Calculated properties

SiH₃/NiAl(110), clean surface, not dissociated, surface concentration 1.08E14 cm-2 / RPBE / shortest bond from adsorbate Si to surface Ni 2.32 Å
Si-I, pair made of a substitutional As atom and a substitutional Ge atom, charge +1, atom: Ge with 3 Si at 2.39 to 2.40 Å and 1 As at 2.48 Å, part of the defect / r2SCAN ΔSCF (remark: such values missed their lab check; one k-point can split like atoms by about 0.3 eV) / core-level Ge 2p binding-energy shift (relative to Ge on Si's site at charge 0) 0.72 eV / initial-state part of the Ge 2p shift (relative to Ge on Si's site at charge 0) 0.71 eV / final-state (screening) part of the Ge 2p shift (relative to Ge on Si's site at charge 0) 0.01 eV
an adlayer of CoCp on Co/Si-terminated CoSi(100), 1.56 nm² cell / rev-vdW-DF2 (remark: a forced packing, past saturation) / work function (5.1 per nm²) 4.28 eV / mean Bader charge per adsorbate (5.1 per nm²) -0.29 e
gas-phase dissociation Zr(OMe)4(NH3) → Zr(OMe)3(NH3) + OCH3 / ωB97M-V//ωB97X-D3(BJ) (remark: not checked against measurements) / bond dissociation energy at 0 K 4.82 eV
α-cristobalite SiO2(101) with 4.9 single silanols per nm², reaction Hf-O-H* + Sn(NMe2)4 → Hf-O-Sn(NMe2)3* + HNMe2 (next cycle's ligand exchange; following O-H* + HfCl4 → O-HfCl3* + HCl and then O-HfCl3* + H2O → O-HfCl2(OH)* + HCl and then O-HfCl2(OH)* + H2O → O-HfCl(OH)2* + HCl and then O-HfCl(OH)2* + H2O → O-Hf(OH)3* + HCl; the grafted Hf is bonded to one O and one OH of the surface), 1.63 nm² cell / rev-vdW-DF2//r2SCAN+rVV10 (remark: not checked against measurements) / adsorption energy before reaction (negative if bound) -1.42 eV / reaction energy (from the separated reactants to the separated products) -0.96 eV / reaction energy (from the separated reactants to the separated products, at the best site found) -1.27 eV / reaction energy (from the separated reactants to the adsorbed products, before desorption) -2.03 eV / desorption energy of the gaseous product 1.08 eV
gaseous RuCl3, name: ruthenium trichloride / ωB97X-D3(BJ) / Hirshfeld charge on the Ru atom 0.49 e / least positive Hirshfeld charge on one Cl atom -0.19 e / most positive Hirshfeld charge on one Cl atom -0.12 e / Hirshfeld spin population on the Ru atom 2.32 / Hirshfeld spin population on each Cl atom 0.23
Ti2ReB2 [P4/mbm], r2SCAN structure / r2SCAN + Boltzmann transport with a constant mean free path (remark: not checked against measurements) / transverse orbital magnetoresistance Δρ/ρ (averaged over three axes, with field times mean free path at 100 T nm) 1.3 % / transverse orbital magnetoresistance Δρ/ρ (averaged over three axes, with field times mean free path at 1000 T nm) 39 % / longitudinal orbital magnetoresistance Δρ/ρ (averaged over three axes, with field times mean free path at 100 T nm) 0.57 % / longitudinal orbital magnetoresistance Δρ/ρ (averaged over three axes, with field times mean free path at 1000 T nm) 6.4 %
gaseous MoO(SiCl3)Cl2 / ωB97M-V//ωB97X-D3(BJ) / ground-state spin multiplicity 2
the transition state of the gas-phase silylation In(CH3)3 + SiH4 → In(SiH3)(CH3)2 + CH4, singlet path / ωB97X-D3(BJ) / In-C distance (breaking bond) 2.38 Å / In-C Mayer bond order (breaking bond) 0.55 / H-Si distance (breaking bond) 1.86 Å / H-Si Mayer bond order (breaking bond) 0.43 / In-Si distance (forming bond) 2.82 Å / In-Si Mayer bond order (forming bond) 0.40
amorphous phase of In-Ga-Zn-O with 1:1:2 cation stoichiometry, hydroxyl's H at interstitial H (charge +1) / r2SCAN (remark: such values missed their lab check, which had only other elements; a learned potential made the glass; some sites include a lasting rearrangement of the glass) / size of the quadrupole coupling C_Q of ²H (mean over 23 sites) 0.245 MHz / size of the quadrupole coupling C_Q of ²H (lowest of 23 sites) 0.155 MHz / size of the quadrupole coupling C_Q of ²H (highest of 23 sites) 0.307 MHz / scatter (1σ) of the size of the quadrupole coupling C_Q of ²H (over 23 sites) 0.045 MHz / size of the quadrupole coupling C_Q of ²H (mean over the 4 sites where its O is bonded to 1 Ga and 1 Zn) 0.243 MHz / size of the quadrupole coupling C_Q of ²H (mean over the 5 sites where its O is bonded to 2 In and 1 Zn) 0.246 MHz
GaAs [F4̄3m], carbon on the gallium sublattice at the As-core 90° Shockley partial dislocation, Burgers vector 1/6⟨112⟩, line along ⟨110⟩, glide plane (111), core structure: glide set, with the double-period reconstruction, one defect per 16.0 Å of line / HSE06 on r2SCAN geometries (remark: the same calculation in r2SCAN missed its lab check in Si; the core shifts or is rebuilt, so it depends on the defects' spacing; includes the potential of a charged line, which depends on the cell) / binding energy to the dislocation (positive if they attract, Fermi level 0.25 eV above the valence band) 0.44 eV / binding energy to the dislocation (positive if they attract, Fermi level 1.11 eV above the valence band) 2.36 eV
Al(CH₃)₃Br* dissociation to Al(CH₃)₂Br* + CH₃* on Al₃Ti(110)-Al / optB88-vdW//rev-vdW-DF2 (remark: this method puts whole depositions too far uphill; an adsorbate has partly split) / reaction energy (each species adsorbed separately) -0.24 eV
bare Ta(110), ordered monolayer of the thiol C4H10S (R-SH → RS* + ½ H2, R = butyl), 4.35 molecules per nm², 1 per cell / rev-vdW-DF2 / number of gauche bonds in the tails 0 per cell / mean number of bonds to the surface 4 per molecule / mean bond length from the molecule's S to the surface's Ta 2.59 Å
isolated He⁰–Ga⁰ atom pair, lowest electronic state found, relative to the separated-atom limit / scalar-relativistic PBE0 (remark: not checked against measurements) / interaction energy (2.2 Å apart) 0.206 eV / interaction energy (2.4 Å apart) 0.099 eV / interaction energy (2.6 Å apart) 0.043 eV / interaction energy (2.8 Å apart) 0.015 eV
a polycrystalline fcc Rh interconnect line with a 1 nm nonconducting liner, trench twice as deep as wide, 295 K, diffuse walls, grain length three times the conductor's width / PBEsol + a Boltzmann-Landauer line model (remark: not checked against measurements; some of the line model's inputs missed their lab checks) / resistance per length (12 nm wide trench) 334 Ω/μm
a C dangling bond (backed by three Si, a C adatom over a second-layer C) near the interface of nitrided SiO2 on the polar faces of 4H-SiC, 0.5 Å into the amorphous SiO2 from interface 1, the Si face, (0001), of 4H-SiC against nitrided SiO2, total charge 0, reaction: C• + H2 → C-H + H / LC-ωPBE (remark: one path at one site in one model; the same calculation in HSE06 missed its lab check) / energy of the initial state relative to the neutral dangling bond alone and H2 in the gas 0.07 eV / energy of the transition state relative to the neutral dangling bond alone and H2 in the gas 0.50 eV / energy of the final state relative to the neutral dangling bond alone and H2 in the gas -0.12 eV / reaction energy from separated reactants to separated products -0.17 eV
the gas-phase ion-pair formation e⁻ + GeH2Br → GeHBr⁺ + H⁻ + e⁻ / CCSD(T)//ωB97X-D3(BJ) (remark: not checked against measurements) / thermochemical threshold energy at 0 K 10.45 eV
Rh monomer on bare InAs(110) / rev-vdW-DF2 (remark: the same calculation in r2SCAN+rVV10 missed its lab check on metal adatoms; the adatom is metastable, as it's lower once it enters or rearranges the surface; it lies within the top layers, so is no ordinary adatom) / adsorption energy from the free atom (negative if bound) -4.545 eV
Al–N bond cleavage by aqueous H₃PO₄ in [Al(OH)₃–NH₂]⁻ (a cluster model of AlN in alkaline solution), 3 additional explicit waters, etchant concentration 1 mol/L, via initial coordination of the entering group to the metal / PBE0-D3(BJ)/SMD//B3LYP-D4 (remark: this method missed its lab check; includes the metal's uptake of water; the metal may hold too few waters) / Gibbs energy of the reactant complex relative to the separated reactants (25 °C) -102.1 kJ/mol / Gibbs energy of the first transition state relative to the separated reactants (Al-O forms, 25 °C) -86.9 kJ/mol / Gibbs energy of the intermediate relative to the separated reactants (with the bond whole and a new group other than water on the metal, 25 °C) -118.3 kJ/mol / Gibbs energy of the second transition state relative to the separated reactants (Al-N breaks, 25 °C) -95.7 kJ/mol / Gibbs energy of the product complex relative to the separated reactants (25 °C) -143.1 kJ/mol
bixbyite In2O3 [Ia-3], Cu on In's site, S6-symmetric In site, charge +2, no free-carrier scattering, 1e20 defects/cm³ / PBEsol (partly with r2SCAN force constants) + T-matrix and Boltzmann transport (remark: the same calculation in r2SCAN missed its lab check on dopants that give free carriers; the defect's scattering is probably a little low; sensitive to a small gap between the defect's levels) / lattice thermal conductivity at 300 K (free paths limited by boundaries to 20 nm) 3.32 W/(m K) / lattice thermal conductivity at 300 K (free paths limited by boundaries to 100 nm) 5.48 W/(m K) / lattice thermal conductivity at 300 K (free paths limited by boundaries to 1000 nm) 9.18 W/(m K)
gas-phase reaction HfCl4 + SiF(OH)(OSiH3)2 → Hf(OSiF(OSiH3)2)Cl3 + HCl, second reactant: a molecular model of a silanol beside a fluoride; surface modeled: silica / transition-state theory with Eckart tunneling on ωB97M-V//ωB97X-D3(BJ) (remark: not checked against measurements; another of the model's groups binds in the highest saddle, which may lie too low; overstated, as the saddle lies below the reactants) / log10 of the reaction probability per collision (100 °C, high-pressure limit) -5.6 / log10 of the reaction probability per collision (200 °C, high-pressure limit) -5.9 / log10 of the reaction probability per collision (300 °C, high-pressure limit) -6.1 / log10 of the reaction probability per collision (400 °C, high-pressure limit) -6.2
monoclinic HfO₂ [P2₁/c], pair made of a Ti dopant on a Hf site and the O vacancy, charge -2, spin 1, on the O site with 4 Hf at a mean 2.20 Å, about C1 symmetry, nucleus: Hf with 6 O at 2.03 to 2.26 Å, 3.41 Å from the atom with the most spin / HSE06 (remark: hardly checked against measurements for such a metal; the isotropic part lacks core polarization) / isotropic ¹⁷⁷Hf hyperfine coupling a -4.93 MHz / axial ¹⁷⁷Hf hyperfine coupling b (A∥ = a + 2b) -0.21 MHz
amorphous Ta2O5 with 4.7 OH per nm², reaction Ru(tmm)(CO)3 → Ru(tmm)(CO)2* + CO (Ru(tmm)(CO)3 = tricarbonyl(trimethylenemethane)ruthenium) at a full inhibitor layer of (dimethylamino)trimethylsilane (bound by SiMe3(NMe2) + H* → SiC3H9* + C2H7N; 3.9 per nm²), less one molecule per cell,, 1.27 nm² cell / r2SCAN+rVV10 (remark: not checked against measurements; one patch of a glass that a learned potential made; the slab has a lower form) / transition-state energy (relative to the separated reactants) 1.61 eV / activation barrier (from the adsorbed state) 2.09 eV / shift of the transition-state energy by the inhibitor (inhibited less uninhibited surface, each at its best site) 0.92 eV / reaction energy (from the separated reactants to the adsorbed products) 1.38 eV / reaction energy (from the separated reactants to the separated products) 1.39 eV
BAs [F-43m], slip by 1/2[1-10] on (111), in the shuffle set, under 2% tensile biaxial strain in the plane / r2SCAN (remark: not checked against measurements) / unstable stacking fault energy (also relaxed sideways) 2946 mJ/m² / fraction of the slip at the energy's maximum (also relaxed sideways) 0.5